With rev-vdW-DF2, we obtain for a rhombohedral-stacked WS2 bilayer in the AbA BcB configuration (sites lettered from the bottom, anions in capitals, in an applied vertical field D/ε0, positive upward, atoms held fixed, steps are vacuum above minus below, without the applied field's own drop) (remark: not checked against measurements) an electrostatic potential step at -2 V/nm of -2137.3 mV, an electrostatic potential step at -1 V/nm of -1099.1 mV, an electrostatic potential step at -0.4 V/nm of -476.3 mV, an electrostatic potential step at 0 V/nm of -61.1 mV, an electrostatic potential step at 0.4 V/nm of 354.2 mV and an electrostatic potential step at 1 V/nm of 976.8 mV.
With optB88-vdW//r2SCAN+rVV10, we obtain for the reaction O-H* + Hf(MeCp)2Me(OMe) → O-Hf(MeCp)2Me* + MeOH (Hf(MeCp)2Me(OMe) = methoxo(methyl)bis(methylcyclopentadienyl)hafnium) at a full inhibitor layer of acetylacetone (enol) (bound by Hacac + OH* → C5H7O2* + H2O; 3.3 per nm²), less one molecule per cell, on a-HfO2 with an OH site density of 6.7 sites/nm² (1.19 nm² cell) (remark: not checked against measurements; a spectator ligand has slipped on or left its metal; one patch of a glass that a learned potential made) a transition-state energy (relative to the separated reactants) of 1.06 eV, an activation barrier (from the adsorbed state) of 2.17 eV and a shift of the transition-state energy by the inhibitor (inhibited less uninhibited surface, each at its best site) of 1.82 eV.
With r2SCAN, we obtain for interstitial H near the Si0.5Ge0.5/Si(001) heterointerface, Si0.5Ge0.5 coherent with the Si substrate (8.1 Å into the Si0.5Ge0.5 from interface 1, bonded to 1 Ge + 1 Si at charge +1, bonded to 1 Si at charge -1) (remark: one site in one model; shallow levels aren't counted) a stable charge with the Fermi level at the VBM of Si0.5Ge0.5 of 1 e and a stable charge with the Fermi level at the CBM of Si0.5Ge0.5 of -1 e.
With PBEsol ΔSCF on r2SCAN+rVV10 geometries, we obtain for a C atom (in C4H10Al; bonded to 2 H, C and Al; C-C 1.54 Å, C-Al 1.97 Å) of the adsorbed product of the step O-H* + AlEt3 → O-AlEt2* + C2H6 on α-cristobalite SiO2(101) surface with 4.9 single silanol groups per nm² (coverage 0.61 per nm²) (remark: its lab check passed, but had no case like this; the product may have lower forms) a core-level C 1s binding energy (from the vacuum level of the adsorbate-free surface, calibrated to one measured line) of 289.08 eV.
Calculations on the gas-phase dissociative ionization e⁻ + Se(NH2)(NEtMe) → Se(NEtMe) + NH2⁺ + 2 e⁻ with r2SCAN-D4//ωB97X-D3(BJ) (remark: not checked against measurements) yield a thermochemical threshold energy at 0 K of 13.07 eV.
Calculations on gaseous NBr (name: nitrogen monobromide) with ωB97M-V//ωB97X-D3(BJ) yield a Br 4p share of the extra electron's orbital in the fragmented anion of 95 % and a root-mean-square radius of the extra electron's orbital in the fragmented anion of 1.4 Å.
Calculations on Ti(C2H4)I3 adsorbed on Al-terminated Al3Ti(110) with r2SCAN+rVV10//rev-vdW-DF2 (remark: the same calculation in rev-vdW-DF2 missed its lab check; may include the slab's own magnetism; some starts fell apart, so it may be short-lived) yield a formation energy (against Ti(s), CH4(g), HI(g) and H2(g)) of -4.02 eV.
Calculations on Ru(dmbd)(CO)3 adsorbed on Ru(0001) precovered with 0.6 dmbd per nm² (1.59 nm² cell, dmbd: 2,3-dimethylbutadiene) with rev-vdW-DF2 (remark: a ligand is bound by another atom than usual) yield a net Bader charge on the adsorbate of -1.14 e, a work function change on adsorption of -0.10 eV and a highest harmonic wavenumber of the adsorbate of 3134 cm-1.
Calculations on the vacancy-mediated Y self-diffusion jump in Al2Y [Fd-3m] (3.4 Å jump with fractional vector -0.25, 0.25, 0.25) with r2SCAN + a wind-force scattering model (remark: this method missed its lab check; its sign is often wrong in transition metals) yield an electron-wind coefficient K, the wind's effective charge times the resistivity (negative if pushed along the electron flow) (current along the jump) of -310 μΩ cm.
With r2SCAN+rVV10//rev-vdW-DF2, we obtain for the H-elimination step SiH3OCH(CH2N(CH3)2)(CH3)(ad) → SiH2OCH(CH2N(CH3)2)(CH3)(ad) + H(ad) on the Ni/Si termination of NiSi(111) (remark: not checked against measurements) a reaction energy (each species adsorbed separately) of -1.37 eV.
Calculations on cyclo[CCCHCHCHCH] adsorbed on Mo/N-terminated β-Mo2N(001) with r2SCAN+rVV10//rev-vdW-DF2 (remark: the same calculation in rev-vdW-DF2 missed its lab check) yield a formation energy (against CH4(g) and H2(g)) of 5.92 eV.
Calculations on the gas-phase reaction NH3 + Si(OCH3)(OSiH3)3 → CH3OH + Si(NH2)(OSiH3)3 (second reactant: a molecular model of a methoxy group; surface modeled: silica) with r2SCAN-D4//ωB97X-D3(BJ) (remark: not checked against measurements) yield an activation enthalpy at 298 K (from separated reactants, singlet path) of 119.7 kJ/mol.